First-principles data

We ran PBEsol on CuPt-ordered InP0.5As0.5 (+2% biaxial strain parallel to (0001)) and found that its elastic strain energy is 7.411 meV per atom and its avg. in-plane stress (+ = tension) is 2.370 GPa. We ran MACE-MPA-0 (machine-learned potential) on KLaNb2O6 [P4/mmm] (-1% biaxial strain in the (100) plane) and found that its elastic strain energy is 3.143 meV per atom and its avg. in-plane stress (+ = tension) is -3.832 GPa. When cinnabar-type mercury(II) telluride (+1.5% biaxial strain parallel to (0001)) is calculated with PBE+D3, the elastic strain energy is 2.461 meV per atom and the avg. in-plane stress (+ = tension) is 0.784 GPa. When the sodium tantalum niobium oxide Na2TaNbO6 [P4/mmm, #123] (+3.6% [110] uniaxial strain) is calculated with LDA, the elastic strain energy is 11.51 meV per atom and the σ_uniaxial (tensile > 0) is 8.663 GPa. We ran EAM (force field) on NiPtAg2Cu4 [P4/mmm] (-1.2% biaxial strain in the (001) plane) and found that its elastic strain energy is 0.654 meV per atom and its avg. in-plane stress (+ = tension) is -0.598 GPa. We ran SevenNet-0 (machine-learned potential) on the magnesium cadmium aluminum oxide MgCdAl4O8 [F-43m, #216] (-1.5% biaxial strain parallel to (001)) and found that its elastic strain energy is 2.626 meV per atom and its avg. in-plane stress (+ = tension) is -2.748 GPa. When the titanium niobium nitride Ti4NbN5 [I4/m, #87] (-1.5% biaxial strain parallel to (001)) is calculated with PBE, the elastic strain energy is 9.838 meV per atom and the avg. in-plane stress (+ = tension) is -11.00 GPa. We ran SevenNet-l3i5+D3(BJ) (machine-learned potential) on Ga2In2Se3Te [P3m1, #156] ([11-20], [0001] shear strain component = +3.6%) and found that its elastic strain energy is 0.629 meV per atom and its shear stress is 0.190 GPa. When Al3As2Sb [P3m1, #156] (-4.5% biaxial strain parallel to (11-20)) is calculated with PET-OMat-S+D3(BJ) (machine-learned potential), the elastic strain energy is 41.47 meV per atom and the avg. in-plane stress (+ = tension) is -5.864 GPa. When the calcium zinc oxide CaZnO2 [P3m1, #156] (-3% biaxial strain parallel to (11-20)) is calculated with LDA, the elastic strain energy is 7.867 meV per atom and the avg. in-plane stress (+ = tension) is -2.519 GPa. When the silver zinc germanide Ag3Zn3Ge2 [Pmm2, #25] (+2.4% biaxial strain parallel to (001)) is calculated with PET-OMAD-S (machine-learned potential), the elastic strain energy is 5.044 meV per atom and the avg. in-plane stress (+ = tension) is 2.043 GPa. We ran MACE-MPA-0 (machine-learned potential) on Hf2Sr2SiCl5 [Immm, #71] (+0.5% biaxial strain parallel to (010)) and found that its elastic strain energy is 0.297 meV per atom and its avg. in-plane stress (+ = tension) is 0.387 GPa. When gray antimony (Sb) (+1% biaxial strain parallel to (0001)) is calculated with PBEsol, the elastic strain energy is 1.789 meV per atom and the avg. in-plane stress (+ = tension) is 0.957 GPa. We ran PBE on the potassium lithium telluride KLiTe [P4/nmm, #129] (+2% biaxial strain parallel to (001)) and found that its elastic strain energy is 2.165 meV per atom and its avg. in-plane stress (+ = tension) is 0.660 GPa. We ran PET-MAD-S 1.6 (machine-learned potential) on the niobium vanadium nitride Nb5VN3 [Cm, #8] (+1.5% biaxial (001) strain at constant perpendicular cell length) and found that its elastic strain energy is 8.418 meV per atom and its avg. in-plane stress (+ = tension) is 6.722 GPa. We ran PET-OMAD-S+D3(BJ) (machine-learned potential) on a freestanding sheet of ordered GaSe0.5S0.5 (+1% in-plane biaxial strain) and found that its elastic strain energy is 1.753 meV per atom and its mean normal membrane stress (tension positive) is 0.953 N/m. We ran PET-OMat-S (machine-learned potential) on CuAl2-type FeZr2 ([001], [110] shear strain component = +2.25%) and found that its elastic strain energy is 0.551 meV per atom and its shear stress is 0.399 GPa. We ran CHGNet 0.3.0 (machine-learned potential) on WTiO4 [Cmmm] (+3.6% uniaxial strain along [100], other dimensions held) (remark: doubtful: it relaxed to a cell whose proportions differ from the given one's by over 8%) and found that its elastic strain energy is 7.154 meV per atom and its σ_uniaxial (tensile > 0) is 7.200 GPa. We ran PET-OMat-S (machine-learned potential) on the Au-Sn compound Au5Sn [R32, #155] (uniaxial [1-100] strain of -4.5%, laterally clamped) and found that its elastic strain energy is 17.96 meV per atom and its σ_uniaxial (tensile > 0) is -7.438 GPa. When zincblende boron monophosphide [F-43m, #216] (+3% [111] uniaxial strain) is calculated with PBE, the elastic strain energy is 12.60 meV per atom and the σ_uniaxial (tensile > 0) is 11.19 GPa. When ordered Sn0.5Ge0.25Si0.25 [P-4m2, #115] (+0.5% biaxial strain parallel to (001)) is calculated with r²SCAN+rVV10, the elastic strain energy is 0.445 meV per atom and the avg. in-plane stress (+ = tension) is 0.516 GPa. We ran LDA on beta-gallium monosulfide (-2.25% biaxial strain parallel to (0001)) and found that its elastic strain energy is 10.48 meV per atom and its avg. in-plane stress (+ = tension) is -3.745 GPa. When MgAu2Al [P63/mmc] (-2% uniaxial strain along [0001]) is calculated with PBE (remark: doubtful), the elastic strain energy is 3.576 meV per atom. When ordered Ge0.75Si0.25 [P-4m2, #115] (+2% [001] uniaxial strain) is calculated with PBEsol, the elastic strain energy is 2.677 meV per atom and the σ_uniaxial (tensile > 0) is 2.029 GPa.